| crystal | system | theory | remark | C 1s BE (vs. EF, one-point calibration to experiment) [eV] |
|---|---|---|---|---|
| Ru(0001), with a full layer of H in fcc hollows | C atom (in CH3O; bonded to 3 H and O) of reacted HCHO (turned into CH3O (with H from the slab, on Ru)), coverage 0.99 per nm² | r2SCAN ΔSCF on r2SCAN+rVV10 geometries | other products may be lower | 286.01 |